We ran r2SCAN, against HSE06's band edges on Si-site Co in δ′-strontium metasilicate and found that its defect's donor level, below the conduction-band bottom is 5.71 eV, its defect's acceptor level, above the valence-band top is 2.40 eV and its defect's deepest level, from the nearer band edge is 2.40 eV.

When hcp iron is calculated with r²SCAN, the net magnetic moment is 2.77 μB per atom. In experiments on Fe (Im-3m), the saturation moment per atom is 2.216 μB (extrapolated to 0 K).